an isolated pair of neutral V and Tc atoms, lowest electronic state found, head-on collision, by centre-of-mass energy / scalar-relativistic r²SCAN (remark: not checked against measurements) / minimum approach distance at an energy of 300 eV 0.794 Å / minimum approach distance at an energy of 1000 eV 0.588 Å / minimum approach distance at an energy of 3000 eV 0.406 Å